Simulation summary

compound & symmetry & system & method & result \\
\hline
AuC₄CuK₂ & P4/mmm & - & hybrid DFT (HSE06) & calculated energy band gap 2.79 eV \\
Al₅Cu₆Ta & Cmmm & +2.4% biaxial strain in the (001) plane, other dimensions held & r2SCAN+SOC & N(E) within ~0.4 eV of E_F 0.378 states/eV per atom; energy relative to the unstrained structure 12.88 meV/atom; mean biaxial stress (tension positive) 6.090 GPa \\
Cr2Ni2AgAu3 & Fmmm & on the lattice of Cr2Pd2AgAu3 & DFT (PBEsol) & bulk elastic modulus 110 GPa \\
Zr2CoNi3Ge3 & Amm2 & - & PET-OMat-S (machine-learned potential) & volume 14.4 Å3/atom \\
MoS₄Se₂Sn₂ & C2/m & -1% biaxial strain in the (001) plane & r2SCAN+rVV10 & longest Se bond length in the first coordination shell 2.671 Å; ε_⊥ (normal to the (001) plane) 0.954 % \\
Al₄Fe₃ & I4/mmm & - & r2SCAN+SOC & net magnetization 0.83 μ_B/atom \\
AlCaCu₂ & R3̄m & - & SevenNet-l3i5 (machine-learned potential) & frequency of the lowest Γ-point optical mode (negative values denote imaginary frequencies) 110.7 cm⁻¹ \\
AlPo₂Tl & I4/mcm & - & PET-MAD-S 1.6 (machine-learned potential) & volume 34.7 Å3/atom \\
BaAs & P-6m2 & - & PET-MAD-S 1.6 (machine-learned potential) & elastic stiffness coefficient c44 17.23 GPa; Hill-averaged Poisson ratio 0.279; aggregate compressional wave velocity V_P 3.479 km/s; transverse wave speed c_T in a polycrystalline solid 1.927 km/s; elastic-constant Debye temperature T_D 193.5 K \\
Cu₄SSc₄Se₇ & Imm2 & on the lattice of Cu4In4Se7S & hybrid DFT (HSE06) & calculated direct gap E_g,dir 2.384 eV \\
Fe₂La₃N₆ & I4/mmm & - & PET-OMat-S (machine-learned potential) & elastic stiffness coefficient c44 59.18 GPa; Hill-averaged Poisson ratio 0.280; aggregate compressional wave velocity V_P 5.909 km/s; transverse wave speed c_T in a polycrystalline solid 3.266 km/s; elastic-constant Debye temperature T_D 455.4 K \\
CrV₅W₂ & I4/mmm & at 6 GPa & DFT (r2SCAN) & N(E) within ~0.2 eV of E_F 1.060 states/eV per atom \\